Simulation summary

intermetallic NbV5In2 [I4/mmm, tetragonal] | MACE-MPA-0 (machine-learned potential) | highest Γ-point phonon frequency of the simulation cell 218.1 cm⁻¹ | mixing energy relative to Nb3In and V3In in the P4/mmm structure 21.32 meV per atom
ordered Bi2Se1.5S0.5Te [Pm, monoclinic] | r²SCAN+D3(BJ) | highest Γ-point phonon frequency of the simulation cell 217.6 cm⁻¹ | mixing energy relative to Bi2Se2Te and Bi2S2Te in the R-3m structure 0.533 meV per atom
Zr3Pd4BiAs3 (zirconium palladium bismuth arsenide) [I222, orthorhombic] | DFT (r2SCAN) | highest Γ-point phonon frequency of the simulation cell 244.4 cm⁻¹ | mixing energy relative to Zr3Pd4As4 and Zr3Pd4Bi4 in the I-42m structure 23.04 meV per atom
SrCa2SiCl2 [Immm] | DFT (r2SCAN) | highest Γ-point phonon frequency of the simulation cell 308.1 cm⁻¹
Cs3Rb3Cl2Br4 [C2, monoclinic] | hybrid DFT (HSE06) | highest Γ-point phonon frequency of the simulation cell 110.5 cm⁻¹ | mixing energy relative to Cs3ClBr2 and Rb3ClBr2 in the Immm structure 4.624 meV per atom
Ag3AlGa2S6 (silver aluminum gallium sulfide) [P31m, trigonal] | PET-OMat-S (machine-learned potential) | highest Γ-point phonon frequency of the simulation cell 371.9 cm⁻¹ | mixing energy relative to AgAlS2 and AgGaS2 in the P3m1 structure 0.657 meV per atom
ordered Cu2ZnGeSe2.5S1.5 [P1, triclinic] | hybrid DFT (HSE06) | highest Γ-point phonon frequency of the simulation cell 371.0 cm⁻¹
PbMgCd2Zn2Se6 [Cm] | DFT (r2SCAN) | highest Γ-point phonon frequency of the simulation cell 297.4 cm⁻¹